According to DFT-r2SCAN, chalcopyrite-type LiPN2 (biaxial ε∥ = -0.5%, (001) plane) has an electron effective mass of 0.44 m_e.